Simulation summary

| crystal | symmetry | case | theory | remark | result |
|---|---|---|---|---|---|
| cubic Mg₂Ni₂₁B₆ | Fm3̄m | - | r²SCAN | - | compression modulus 220 GPa |
| orthorhombic NiAs₂ | Pbca | - | r²SCAN | - | magnetic moment 0.0 Bohr magnetons per atom |
| tetragonal Al₄SnSb₂Te | I4̄ | - | r2SCAN+rVV10 | - | compression modulus 53 GPa |
| cubic PdAsSe | P2₁3 | (100) slab | r²SCAN | on (100), S next to Pd, H to As | r²SCAN barrier height Eb for dissociative chemisorption of gaseous H₂S 0.27 eV; DFT-r2SCAN reaction barrier for H₂S dissociation from the adsorbed molecular precursor 0.54 eV; r2SCAN transition-state energy for H₂S dissociation 0.27 eV; r2SCAN energy of H₂S fragments coadsorbed on neighboring sites 0.12 eV |
| Cs4RbBiNbO3 | P21/c | - | r2SCAN+rVV10 | - | shear modulus μ 7 GPa; Young's modulus 18 GPa |
| monoclinic CaB₃N | P2₁/c | (111̄) slab | r²SCAN | - | surface energy 1.4 J/m² |
| TiSn2O6 | Pbcn | - | r2SCAN+rVV10 | - | magnetic moment 0.0 Bohr magnetons per atom |
| InVO₄-V | - | (010) slab | r2SCAN+rVV10 | - | surface energy 0.9 J/m² |
| monoclinic Y₄MnS₇ | Cm | - | r²SCAN | - | mean atomic volume 22 Å^3/atom |
| tetragonal Hf₄ZrN₄ | I4/m | - | r²SCAN | - | formation energy -1.7 eV per atom |
| orthorhombic Hf₆NTe₂ | P2₁2₁2 | - | r²SCAN | - | density 11.14 g/cm3; energy above the lowest-energy combination of other phases 12 meV per atom; crystal binding energy relative to isolated atoms 6.12 eV per atom; DOS at the Fermi level 0.43 per eV per atom |
| tetragonal ScZr₂Al | P4/mmm | - | r²SCAN | - | mean energy for a set of vacant lattice sites 2.09 eV |